Simulation summary

Calculations on W2Al3Ge (P1) with r²SCAN yield a shear modulus G of 103 GPa and an E-modulus of 259 GPa.
Calculations on Ti4N5 (I4/m) with r²SCAN yield a V/N of 10.2 A^3/atom.
With r²SCAN, we obtain for the (010) face of Hf3Bi2Sb (Cmcm) a r²SCAN adsorption energy of H of -1.18 eV, a r²SCAN adsorption energy of S of -2.71 eV and a hydrogen adsorption energy minus sulfur adsorption energy with the r2SCAN meta-GGA functional of 1.53 eV.
Calculations on a neutral As vacancy in As2Te2S (R-3m) with r2SCAN+rVV10 yield a change in net magnetic moment per vacancy of 0.00 Bohr magnetons.